r²SCAN+SOC predicts that CsSnTlCl₆ (cesium tin thallium chloride) [P312] has a conduction-band effective mass of 2.24 m_e.

PET-OMat-S (machine-learned potential) predicts that Zr2PdSi2 [P4/mbm] (remark: without LO-TO splitting) has a maximum zone-center phonon frequency (no LO-TO splitting) of 429 1/cm.

SOGGA11 predicts that Hf₃SnO₈ (hafnium tin oxide) [P4̄3m] has a V/N of 11.0 Å^3/atom.

r2SCAN predicts that LaZr₂Ir₂ intermetallic [I4/mmm] (pressurized to 1 GPa) has a unit-cell edge length a of 4.555 Å, a cell parameter along the c axis of 10.93 Å, a calculated density of 10.34 g cm⁻³, a ⟨dNN⟩ of 2.813 Å, a minimum first-shell distance around Zr of 2.688 Å and a first-shell Zr bond distance (max.) of 2.688 Å.

r2SCAN predicts that Ta₂GaC (tantalum gallium carbide) [R3m] has a V/N of 14.1 Å^3/atom.

HSE06 predicts that Cr₃PdN (chromium palladium nitride) [Pm3̄m] has a near-Fermi-level density of states (DOS, window half-width ≈ 0.4 eV) of 0.595 states/eV per atom and a frequency of the highest optical mode at Γ in the computed cell of 732.9 1/cm.

PET-OMat-S (machine-learned potential) predicts that CaAg₂SnSe₄ (calcium silver tin selenide) [I4̄] has an isotropic shear modulus μ (Hill approximation) of 8.95 GPa, a Young's modulus (Voigt–Reuss–Hill average) of 24.92 GPa, a c11 of 44.00 GPa, a c12 of 34.76 GPa, a c13 of 34.67 GPa and a c33 of 50.41 GPa.

PBEsol gives AgCd₂InS₄ (silver cadmium indium sulfide) [I4̄2m] (-4.5% (001) biaxial strain, out-of-plane dimension fixed) a total energy per atom referenced to zero strain of 44.96 meV/atom and an average of the two in-plane principal stresses (tension taken as positive) of -7.294 GPa.

r2SCAN predicts that Nb₂TaMo intermetallic [Cmm2] has a λe-ph of 0.677 and an electronic MFP λe (T = 300 K) of 4.930 nm.

r2SCAN gives MgZnGa [I4mm] a ρλ perpendicular to the c-axis of 7.026 10⁻¹⁶ Ω m² and a ρ × λ parallel to the c axis of 9.032 10⁻¹⁶ Ω m².

r2SCAN gives Ru₂YGeSi [I4mm] (+2% (001) biaxial strain) (remark: without LO-TO splitting) a maximum zone-center phonon frequency (no LO-TO splitting) of 377 1/cm.

r2SCAN predicts that Ba2Au [P-3m1] has a frequency of the lowest Γ-point optical mode (negative values denote imaginary frequencies) of 57.84 1/cm.